Simulation summary

Crystal & Space group & System & Theory & Remark & Substitutional energy [eV] \\
\hline
hexagonal Al3 Au7 & P6$_{3}$mc & Cd replacing Al (Cd$_{\mathrm{Al}}$), sublattice concentration 1/12 & r2SCAN meta-GGA & - & 0.67 \\
tetragonal Al2 Mo1 Ru3 & P4/mmm & Ge replacing Al (Ge$_{\mathrm{Al}}$), sublattice concentration 1/8 & r2SCAN+rVV10 & - & 0.77 \\
ScGeTaO6 & P42nm & Ti substituting for Sc, 1 in 4 & r2SCAN+D3(BJ) & - & 1.58 \\
A15 Cr$_{3}$Ir & - & Zn replacing Ir (Zn$_{\mathrm{Ir}}$), sublattice concentration 1/8 & optPBE-vdW & - & 0.94 \\
Ge3Si & Pmc21 & As substituting for Ge (site 3 of 3), 1 in 24 & HSE06 hybrid DFT & doubtful: it includes the strain energy of another functional's geometry & 0.69 \\
TiS & P-6m2 & Cu substituting for Ti, 1 in 18 & r2SCAN+rVV10+SOC & doubtful: it includes the strain energy of another functional's geometry & 3.72 \\
rhombohedral Al3 Pd1 Zr2 & R$\bar{3}$m & Ta replacing Zr (Ta$_{\mathrm{Zr}}$), sublattice concentration 1/8 & DFT (PBEsol) & - & 0.81 \\
cubic Laves phase TiCo$_{2}$ & - & Nb replacing Ti (Nb$_{\mathrm{Ti}}$), sublattice concentration 1/8 & MACE-MPA-0 (machine-learned potential) & - & 0.47 \\